Calculated properties

compound	symmetry	system	theory	remark	result
Mg₄SnPbO₈	F-43m	-	SevenNet-l3i5 (machine-learned potential)	-	bulk modulus 121 GPa
SnGe₂CSi₈	Cm	-	DFT-PBE	-	volume 20 Å³/atom
NiAg₃	Pm-3m	(111) surface, 4.5 Å thick	WC	doubtful	density of states within about 0.2 eV of the Fermi level 0.675 states/eV per atom
ordered Sc₀.₂₅In₀.₇₅N	P4/mmm	-3% biaxial strain in the (001) plane	DFT (r2SCAN)	-	computed widest gap near the Fermi level 0.783 eV; computed gap between filled and empty levels 0.783 eV
Ga₂AlAs₃	Imm2	(010) surface, 6.1 Å thick	PW91	-	ionization energy 5.2 eV
AuSn4	-	(001) film, about 10 Å thick, with Sb for the outermost Sn	DFT-PBE	-	work function 4.2 eV
ordered W₀.₇₅Mo₀.₂₅Si₂	Cmmm	Al_Si defect (next to 1 Mo, 5 Si and 4 W), substituted fraction x = 1/24	DFT-PBE	-	density of states within about 0.4 eV of the Fermi level 0.159 states/eV per atom
Sb₂SeTe₂	R3m	two-dimensional crystal, layer count 1	PBE+D3(BJ)	doubtful	ionization energy 4.9 eV